Computed values

## a free-standing (211) film of 3 cation layers cut from antipolar orthorhombic (Pbca) Hf0.5Zr0.5O2, indexed on a 10.0 × 5.2 × 5.1 Å cell, Hf and Zr in alternate planes, bare
r2SCAN+rVV10 results
remark: not checked against measurements
separation of cation layers 1 and 2 (layer 1 outermost, mean of the two faces): 2.958 Å

## free-standing HfO$_2$ slab (parent phase: tetragonal P42/nmc, orientation: (110), cation layers: 6), indexing cell 3.6 × 3.6 × 5.2 Å, biaxial strain: -3%, adsorbates: none
r2SCAN+rVV10 results
remark: not checked against measurements; it may have no barrier to the lower form; only metastable
separation of cation layers 1 and 2 (layer 1 outermost, mean of the two faces): 2.628 Å
separation of cation layers 2 and 3 (layer 1 outermost, mean of the two faces): 2.583 Å
separation of cation layers 3 and 4 (layer 1 outermost, mean of the two faces): 2.564 Å

## slab model of the orthorhombic Pca21 ZrO$_2$ (101) surface (free-standing, 12 cation layers), polarization along the c axis, (1×2) surface cell, 1 O²⁻ added to the positive side and 1 removed from the negative side per 74 Å²
r2SCAN+rVV10 results
remark: not checked against measurements
interplanar spacing of cation planes 1 and 2, indexed from the surface the polarization points toward: 1.478 Å
interplanar spacing of cation planes 2 and 3, indexed from the surface the polarization points toward: 1.970 Å
interplanar spacing of cation planes 3 and 4, indexed from the surface the polarization points toward: 1.798 Å
interplanar spacing of cation planes 4 and 5, indexed from the surface the polarization points toward: 1.831 Å
interplanar spacing of cation planes 5 and 6, indexed from the surface the polarization points toward: 1.826 Å
interplanar spacing of cation planes 6 and 7, indexed from the surface the polarization points toward: 1.833 Å